Calculated properties

With one-shot HSE06 on r2SCAN+rVV10 orbitals and geometries, we obtain for a free-standing (100) film of 8 cation layers cut from tetragonal (P42/nmc) Hf0.5Zr0.5O2 (indexed on a 3.6 × 3.6 × 5.2 Å cell, Hf and Zr in alternate planes, with 1 × (O replaced by NH) on each face per 37 Å² cell) (remark: not checked against measurements; it may have no barrier to the lower form; sensitive to the arrangement of H; only metastable; the k-mesh can miss a band edge) an ionisation potential averaged over the two faces of 6.55 eV, a mean of the top- and bottom-surface EAs of 1.40 eV and a computed E_gap (counting any surface states) of 5.2 eV.